Computed values

a free-standing (001) slab of antipolar orthorhombic (Pbca) Hf0.5Zr0.5O2 with 6 cation layers (10.0 × 5.2 × 5.1 Å cell setting, Hf/Zr ordered in alternate layers, substitutional NH on 2 O site(s) per 53 Å² of each surface) was studied in r²SCAN+rVV10 (remark: not checked against measurements), where its mean bond length of O bound to 4 cations (at the surface) equals 2.22 Å and its mean Bader charge of O bound to 4 cations (at the surface) equals -1.35 e.